SiO2 layer on the (001) surface of silicon, Si atom (bonded to 1 N at 1.72 Å and 3 Si at 2.34 to 2.42 Å; bonded to the added N; 0.7 Å into the Si from the interface) at a Si dangling bond (backed by three Si, a model of the Pb1 centre) with added NH2 (charge 0; 0.6 Å into the amorphous SiO2 from the interface) in a stack by r²SCAN ΔSCF on HSE06 geometries (remark: atoms' shifts narrowly missed their lab check; one small model of the interface; the frozen core made Si's shifts 12% too large in test molecules) => ΔEB(Si 2p) referenced to the mean EB inside the Si without the defect 0.47 eV